Computed values

Task: estimate the HSE06@PBE result for the V_{O}⁰ defect (site 3 of 4) in SiGe3O8 (space group C2) (24-atom cell).
Answer: calculated maximum bandgap in the neighbourhood of the Fermi energy 5.619 eV and calculated E_LUMO − E_HOMO 5.619 eV

Task: estimate the PBEsol result for HfMoN2 (space group P-6m2).
Answer: Debye temperature from elastic wave velocities 613.1 K

Task: estimate the HSE06 result for a (0 1 0)-oriented surface of In4AlAs5 (space group Cm) (8.6 Å film).
Answer: calculated minimum direct band gap 1.609 eV

Task: estimate the r2SCAN result for SnSi2Ge3 (space group Imm2).
Answer: calculated VBM–CBM gap 0.47 eV

Task: estimate the PBEsol result for a (1 0 0)-oriented surface of SrCa2MgPb2 (space group Pmn21) (7.6 Å film) (remark: doubtful: it includes the strain energy of another functional's geometry).
Answer: surface energy γ 0.70 J/m^2

Task: estimate the PBE result for a (1 0 0)-oriented surface of D023 titanium trialuminide (space group I4/mmm) (3.9 Å film).
Answer: density of states within about 0.2 eV of the Fermi energy 0.935 states/eV per atom

Task: estimate the PBEsol result for MgZn4O5 (space group Imm2) (remark: doubtful).
Answer: ε_s 9.1

Task: estimate the RPBE result for the Sb_{P} defect (4-fold site) in a sheet of PTaC2 (1 in 8).
Answer: density of states within about 0.4 eV of the Fermi energy 0.281 states/eV per atom